| Crystal | Symmetry | System | Functional | Remark | E_f [eV] |
|---|---|---|---|---|---|
| monoclinic La2ScZrAs4 | P2/m, no. 10 | neutral lanthanum vacancy (site 1 of 2), vs. pure elements, 32 atoms/cell | rev-vdW-DF2 | doubtful: it includes the strain energy of another functional's geometry | 4.40 |
| orthorhombic Mg2Rh | Cmcm, no. 63 | neutral oxygen in an interstitial position, magnesium-rich, 36 atoms/cell | MS-PBEl | doubtful: it includes the strain energy of another functional's geometry | -2.41 |
| monoclinic Cu2Ti3O8 | C2/m, no. 12 | neutral titanium vacancy (site 2 of 2), vs. pure elements, 26 atoms/cell | DFT-PBEsol | not the ground state; doubtful | 12.30 |
| monoclinic Ga3AlP2As2 | Pm, no. 6 | neutral gallium vacancy (site 1 of 3), vs. pure elements, 32 atoms/cell | SevenNet-l3i5 (machine-learned potential) | - | 2.88 |
| ScCoCuSn | F-43m | neutral Sc vacancy, 32-atom cell, from the pure elements | SevenNet-0 (machine-learned potential) | - | 0.81 |
| hexagonal Ta2WMoP4 | P-6m2, no. 187 | neutral tantalum vacancy, vs. pure elements, 32 atoms/cell | r²SCAN+D3(BJ) | doubtful: it includes the strain energy of another functional's geometry | 3.39 |
| orthorhombic Au5Cu3 | Cmmm, no. 65 | neutral copper vacancy (next to 10 Au and 2 Cu), gold-rich, 32 atoms/cell | rev-vdW-DF2 | doubtful: it includes the strain energy of another functional's geometry | 0.44 |
| tetragonal Zr7TiN8 | P4/mmm, no. 123 | neutral zirconium vacancy (site 2 of 3), vs. pure elements, 32 atoms/cell | DFT-HSE06 | doubtful: it includes the strain energy of another functional's geometry | 3.34 |
| monoclinic Mg9LaSc2 | C2/m, no. 12 | neutral scandium vacancy, vs. pure elements, 36 atoms/cell | r²SCAN+SOC | doubtful: it includes the strain energy of another functional's geometry | 1.83 |
| rhombohedral TaBi6O12 | R-3, no. 148 | neutral helium in an interstitial position, vs. pure elements, 38 atoms/cell | PET-OMat-S (machine-learned potential) | doubtful: the cells may differ in a second way, such as a distortion that only some of them made, so their differences needn't come from the stated change | 0.55 |
| hexagonal SrAu4Zn6 | P-6m2, no. 187 | neutral antisite zinc on the gold sublattice (8-fold site), vs. pure elements, 33 atoms/cell | r²SCAN+D3(BJ)-ATM | - | 0.65 |
| tetragonal Nb3Mo | P4/mmm, no. 123 | neutral niobium vacancy (next to 4 Mo and 4 Nb), molybdenum-rich, 32 atoms/cell | DFT-PBEsol | - | 3.56 |
| tetragonal Sc3As2Te | I4/mmm, no. 139 | neutral scandium self-interstitial, vs. pure elements, 30 atoms/cell | BEEF-vdW | doubtful: it includes the strain energy of another functional's geometry | 3.43 |
| tetragonal Nb3Mo9Al4 | P-4m2, no. 115 | neutral molybdenum vacancy (site 3 of 3), vs. pure elements, 32 atoms/cell | vdW-DF2 | doubtful: it includes the strain energy of another functional's geometry | 1.79 |
| trigonal NbWS2Se2 | P3m1, no. 156 | neutral niobium vacancy (next to 6 Se), vs. pure elements, 48 atoms/cell | r²SCAN+rVV10 | - | 4.16 |
| orthorhombic HfAgZn14 | Amm2, no. 38 | neutral zinc vacancy (next to 1 Ag, 1 Hf and 12 Zn), vs. pure elements, 32 atoms/cell | r²SCAN+D3(BJ)-ATM+SOC | doubtful: it includes the strain energy of another functional's geometry | 0.80 |